Formula; Symmetry; System; Functional; Remark; Result
Sc₈As₄S₃; C2/m; zirconium replacing scandium (ZrSc) (next to 2 As and 3 S), 1 in 16; vdW-DF2; -; density of electronic states g(E) within roughly 0.4 eV on either side of the Fermi level 0.463 states/eV per atom
YVGe(100) surface; P4/nmm; 7.7 Å film; LDA; -; calculated E_gap 0.00 eV
Hf₃ZrIn₃; P6₃/m; neutral boron at an interstitial site (Bᵢ), 28-atom cell; r2SCAN; -; largest displacement of a host atom 0.051 angstrom
Mn₂GeBr₆; C2/m; iron replacing manganese (FeMn), 1 in 8; revM06; doubtful: the step to a band edge, which was taken from another method's bands, may not hold here; "calculated widest DOS gap near the Fermi level E_F 5.605 eV; calculated HOMO-LUMO energy gap ΔE_HL 5.605 eV"
Sc₅Ag₄Al(110) surface; P4/mmm; 9.6 Å film; r2SCAN; -; "mean distance to the closest neighbouring atom 2.858 angstrom; vertical distance between the film's topmost and bottommost nuclei 7.362 angstrom; shortest nearest-neighbor distance 2.789 angstrom"
CrPdP; P-62m; -; PBEsol; -; average volume per atom 13.6 A^3/atom
PtGaSi; P4/nmm; neutral Si-on-Ga antisite, 24-atom cell; r2SCAN; -; density of electronic states g(E) within roughly 0.4 eV on either side of the Fermi level 0.274 states/eV per atom
Mn₆Ge₂P(101̄0) surface; P6̄2m; 10.9 Å film; r2SCAN; -; net spin moment 2.14 μB/atom